Simulation summary

Compound  Symmetry  System  Method  Mean atomic volume [Å³ per atom]
CsLaSe2  R-3m, No. 166  -  SCAN+rVV10  35.9
ordered chalcopyrite zinc tin diphosphide  -  +1% biaxial strain in the (001) plane  PET-MAD-S 1.6 (machine-learned potential)  22.9
BiAuCs2  Cmcm, No. 63  -  hybrid DFT (HSE06)  45.4
FeScC2  Amm2, No. 38  +1.6% biaxial strain in the (001) plane  MACE-MPA-0 (machine-learned potential)  10.8
Ti5Se4  I4/m, No. 87  at 7.5 GPa  SOGGA  16.2
Sr2CuPd3P4  P-4m2  -  PET-OMat-S (machine-learned potential)  18.2
Ni8PtFeMn2  Cm, No. 8  -  DFT (PBEsol)  11.2
NiAs-type scandium monotelluride  P63/mmc, No. 194  -  MS1  25.7